* lautite (CuAsS), (100)-oriented surface, 22.3 Å thick film: DFT (LDA) average nearest-neighbour interatomic distance 2.233 Å, film thickness (nucleus to nucleus) 20.68 Å, minimum interatomic distance 2.177 Å
* GeSiCSn [P3m1], (11-20) surface, 3.7 Å film: PET-OMat-S (machine-learned potential) surface energy per unit area 0.72 J/m2
* HfSnO4 [I41/a]: DFT-r2SCAN (remark: doubtful: the cell and its end members may not have kept one structure) ΔE_mix vs. P42/nmc HfO2 and P42/nmc SnO2 -25.67 meV per atom
* zirconium(IV) silicate (ZrSiO4) [#216]: DFT-PBEsol cell parameter a 8.252 Å
* ordered Sn0.5Ge0.25Si0.25 [#25], Sb(Ge), dopant: Sb, 25%: DFT-r2SCAN D(E) averaged from about 0.4 eV below to about 0.4 eV above EF 0.163 states/eV per atom
* Cd2NF(11-20) surface [#166], 6.9 Å thick film: AM05 WF 4.20 eV
* LuScSbBi, film with its surfaces parallel to the (11-20) planes, about 9 Å thick, with arsenic in place of the outermost bismuth: DFT-PBE (remark: doubtful: the gap is so narrow that the bands may be crossed or inverted) theoretical min. direct gap 0.471 eV
* ordered Mg0.75Zn0.25O(11-20) surface [#166], 7.6 Å thick film: HSE06+D3(BJ)-ATM theoretical min. direct gap 2.736 eV